Zr₅Al₂C₃ (No. 166), uniaxial [112̄0] strain of +1.5% | DFT-r2SCAN | density of states within about 0.2 eV of the Fermi level: 0.276 states/eV per atom | energy relative to the unstrained cell: 3.173 meV/atom | uniaxial stress, positive in tension: 4.012 GPa
Li₂NiAlO₄ (No. 12) | optB88-vdW | density of states within about 0.2 eV of the Fermi level: 0.252 states/eV per atom | spin polarisation near the Fermi level: 99.95 % | largest spin moment on one atom: 0.746 μB
La₂SbO₂ (No. 139) | r2SCAN+rVV10 | density of states within about 0.2 eV of the Fermi level: 0.167 states/eV per atom
LaCu2Ge2 (I4/mmm) | LAK | density of states within about 0.2 eV of the Fermi level: 0.270 states/eV per atom
NbP (niobium monophosphide) (No. 187), +1.5% biaxial strain in (0001), no Poisson relaxation | MS2 | density of states within about 0.2 eV of the Fermi level: 0.226 states/eV per atom | mean Fermi velocity: 3.452 10⁵ m/s
CuWO3 (Pm-3m) | DFT-PBEsol | density of states within about 0.2 eV of the Fermi level: 0.230 states/eV per atom | shear modulus (Hill average): 41.65 GPa | Young's modulus (Hill average): 118.2 GPa | elastic constant C11: 495.2 GPa | elastic constant C12: 115.7 GPa | elastic constant C44: 3.29 GPa
MnCo3PbGa3 (R3) | DFT-PBEsol (remark: doubtful) | density of states within about 0.2 eV of the Fermi level: 0.399 states/eV per atom | spin polarisation near the Fermi level: -18.42 %
HfTi₂Fe (No. 123) | DFT-PBE | density of states within about 0.2 eV of the Fermi level: 1.034 states/eV per atom | mean Fermi velocity: 3.033 10⁵ m/s
Nb4Se3 (R-3m) | DFT-r2SCAN | density of states within about 0.2 eV of the Fermi level: 0.725 states/eV per atom
ZrTa₂VN₄ (No. 65), at p = 3 GPa | DFT-PBE | density of states within about 0.2 eV of the Fermi level: 0.474 states/eV per atom | spin polarisation near the Fermi level: 5.02 %
FeV₂O₆ (No. 12) | DFT (LDA) | density of states within about 0.2 eV of the Fermi level: 0.534 states/eV per atom | spin polarisation near the Fermi level: -99.99 % | largest spin moment on one atom: 3.424 μB
L10 AuCu (P4/mmm), -0.5% biaxial strain in the (001) plane | PBE+SOC | density of states within about 0.2 eV of the Fermi level: 0.282 states/eV per atom
Cd4SSeTe2 (P2/m) | DFT-PBE | density of states within about 0.2 eV of the Fermi level: 0.266 states/eV per atom | shear modulus (Hill average): 22.72 GPa | Young's modulus (Hill average): 59.85 GPa
HfB2 (P6/mmm), on the lattice of AlB2 | DFT-PBE | density of states within about 0.2 eV of the Fermi level: 0.088 states/eV per atom
Zn₃BiPAs₂ (No. 187) | DFT-r2SCAN | density of states within about 0.2 eV of the Fermi level: 0.139 states/eV per atom
AgVP₂ (No. 166) | TPSS (remark: doubtful) | density of states within about 0.2 eV of the Fermi level: 0.325 states/eV per atom
Hf₂Ga₆C (No. 225) | DFT-PBEsol | density of states within about 0.2 eV of the Fermi level: 0.613 states/eV per atom
PtPd2Ni3Si3 (Pm), +2% biaxial strain in the (001) plane, other dimensions held | r2SCAN+rVV10 | density of states within about 0.2 eV of the Fermi level: 0.242 states/eV per atom
VMoN2 (P-6m2), +2% biaxial strain in the (0001) plane | DFT (LDA) | density of states within about 0.2 eV of the Fermi level: 0.558 states/eV per atom | energy relative to the unstrained cell: 16.08 meV/atom | mean in-plane stress, positive in tension: 13.45 GPa
LaCo₂GeSi (No. 107), (110)-plane biaxial strain: -1.5% | DFT-PBEsol | density of states within about 0.2 eV of the Fermi level: 0.804 states/eV per atom | energy relative to the unstrained cell: 5.673 meV/atom | mean in-plane stress, positive in tension: -3.479 GPa
MoP (molybdenum monophosphide) (No. 194) | DFT (LDA) | density of states within about 0.2 eV of the Fermi level: 0.419 states/eV per atom | mean Fermi velocity: 6.148 10⁵ m/s
Li₂MgSn (No. 225) | DFT-PBEsol | density of states within about 0.2 eV of the Fermi level: 0.224 states/eV per atom | mean Fermi velocity: 8.154 10⁵ m/s
Si₅C₃Ge₂ (No. 8), uniaxial [001] strain of +3.6% | DFT-PBEsol | density of states within about 0.2 eV of the Fermi level: 0.232 states/eV per atom | uniaxial stress, positive in tension: 5.375 GPa
VPtTe4 (P2/m), +1.5% uniaxial strain along [001] | PBE+D3(BJ) | density of states within about 0.2 eV of the Fermi level: 0.558 states/eV per atom | spin polarisation near the Fermi level: 42.93 % | largest spin moment on one atom: 1.613 μB | energy relative to the unstrained cell: 0.789 meV/atom | uniaxial stress, positive in tension: 0.697 GPa
TaSiCSn (No. 156) | rev-vdW-DF2 | density of states within about 0.2 eV of the Fermi level: 0.765 states/eV per atom
TiTaW (Imma) | DFT-PBEsol | density of states within about 0.2 eV of the Fermi level: 0.928 states/eV per atom | shear modulus (Hill average): 66.62 GPa | Young's modulus (Hill average): 180.8 GPa
Pb₂Hg₂SeSTe₂ (No. 25), in the Cd₂Hg₂SeSTe₂ lattice | DFT-PBEsol | density of states within about 0.2 eV of the Fermi level: 0.163 states/eV per atom
C15 CaNi₂ | DFT-PBEsol | density of states within about 0.2 eV of the Fermi level: 0.875 states/eV per atom
TiTaO₄ (No. 115), at p = 2.5 GPa | DFT-PBEsol | density of states within about 0.2 eV of the Fermi level: 0.737 states/eV per atom | spin polarisation near the Fermi level: 81.14 % | largest spin moment on one atom: 0.663 μB
LaYTi₂O₆ (No. 123), at p = 6 GPa | DFT-PBEsol | density of states within about 0.2 eV of the Fermi level: 0.377 states/eV per atom
InSb, sheet | DFT-r2SCAN (remark: doubtful) | density of states within about 0.2 eV of the Fermi level: 0.437 states/eV per atom
CaCu5-type LaNi5 (P6/mmm) | DFT-PBEsol | density of states within about 0.2 eV of the Fermi level: 1.124 states/eV per atom | spin polarisation near the Fermi level: -21.79 % | largest spin moment on one atom: 0.281 μB